crystal, symmetry, system, method, remark, aluminum-27 nuclear quadrupole coupling eQV_zz/h [MHz], Voronoi atomic spin population ρ [electrons]
wurtzite AlN, P63mc, "Pt on Al's site, charge -1, spin 1, about Cs symmetry, nucleus: Al with 4 N at 1.89 to 1.90 Å, 4.95 Å from the atom with the most spin", PBEsol on HSE06 geometries, -, 1.33, 0.008
α-Al2O3, R-3c, "nearest-neighbor Va_Al–C_Al pair, charge +2, spin 2, about C1 symmetry, nucleus: Al with 6 O at 1.83 to 2.01 Å, 1.86 Å from the atom with the most spin", DD-PBE0 on HSE06 geometries, the ground state is unsure, -2.96, -0.009